Calculated properties

Crystal & Space group & Case & Functional & Remark & Result & observed \\
\hline
YScHf2P4 & P2/m, no. 10 & neutral Hf on the Sc site, 32-atom supercell, elemental reference states & HSE06 hybrid DFT & doubtful: it includes the strain energy of another functional's geometry & E_form 0.90 eV & - \\
Mg2Si & Pnma & (010) surface, 4.2 Å film & DFT (PBEsol) & - & γ_surf 0.84 J m⁻² & - \\
BaAg2GeSSe3 & P1, no. 1 & neutral vacant Ag site (site 1 of 2), 32-atom supercell, elemental reference states & MACE-MPA-0+D3(BJ) (machine-learned potential) & - & E_form 0.07 eV & - \\
LaPt2SnP & Cmme & C substituting for P, 1 in 6 & r2SCAN meta-GGA & - & average DOS within approximately ±0.4 eV of the Fermi level 0.456 states/eV per atom & - \\
layered perovskite distrontium ruthenate & - & - & DFT-LDA & - & average DOS within approximately ±0.4 eV of the Fermi level 0.472 states/eV per atom & - \\
Rh2Co4Pt & R3m, no. 160 & (11-20) facet, film 6.5 angstroms in thickness & vdW-DF2 & - & average DOS within approximately ±0.2 eV of the Fermi level 1.405 states/eV per atom; spin polarisation in the vicinity of the Fermi level -26.19 %; largest local spin magnetic moment μ_spin 1.855 Bohr magnetons & - \\
CrB-type zirconium monosilicide & - & - & rev-vdW-DF2 & - & average DOS within approximately ±0.4 eV of the Fermi level 0.348 states/eV per atom & - \\
Cu2ReCo3Si3 & Amm2 & - & MACE-MPA-0 (machine-learned potential) & doubtful: it relaxed to a cell whose proportions differ from the given one's by over 8% & formation energy from the elements -0.22 eV atom⁻¹ & - \\
CaY3 & P-6m2, no. 187 & (11-20) facet, film 7.2 angstroms in thickness & r2SCAN meta-GGA & - & WF 2.82 eV & - \\
α-quartz SiO2 & P3121 & neutral Cu interstitial, 27-atom cell & r2SCANh & - & theoretical largest spacing between adjacent energy levels near the Fermi level 2.001 eV; theoretical energy gap between occupied and unoccupied states 1.374 eV; M_tot per cell 1 Bohr magnetons; largest local spin magnetic moment μ_spin 0.236 Bohr magnetons & undoped SiO2 (quartz, P3121): band gap 9.0 eV (approximate) \\
NbRh & P4/mmm & (101) surface, 9.1 Å film & HSE06 hybrid DFT & - & theoretical band gap E_g 0.00 eV & bulk NbRh (L1_0, P4/mmm): band gap 0 eV (a metal, no gap) \\
Hf4NbC2N3 & I4mm, no. 107 & (110) facet, film 6.8 angstroms in thickness & DFT (PBEsol) & - & theoretical band gap E_g 0.00 eV & - \\
Bi2Si3O8Br & P1, no. 1 & dopants far apart & HSE06 hybrid DFT & doubtful: it includes the strain energy of another functional's geometry & defect–defect interaction energy (negative if attractive) -5.445 eV & - \\
Ta3NbPt12 & Fmm2, no. 42 & - & N12 & - & average DOS within approximately ±0.4 eV of the Fermi level 0.554 states/eV per atom & - \\
CaZnO2 & Pnma, no. 62 & neutral vacant O site (5-fold site), 32-atom supercell, elemental reference states & r2SCAN meta-GGA & - & E_form 4.56 eV & - \\
HfP2O6F2 & P-3m1, no. 164 & two-dimensional structure, 2-layer-thick film & HSE06+D3 & - & theoretical direct gap E_g,dir 6.784 eV & - \\